At the r2SCAN level, an O atom (bonded to 3 Ga; 2.90 Å from the defect) at an O vacancy holding one H (charge +1; as H on metal; the missing O was bonded to 1 In, 1 Ga and 2 Zn; nearest metals Zn at 1.8 Å, In at 2.2 Å, Zn at 2.3 Å, Zn at 3.0 Å and Ga at 3.1 Å) in amorphous InGaZnO4 quenched at 3 K/ps (remark: such values missed their lab check; a learned potential made the glass) shows a ¹⁷O quadrupole coupling constant (C_Q) of 5.06 MHz and an asymmetry ηQ of the quadrupole coupling tensor of 0.65.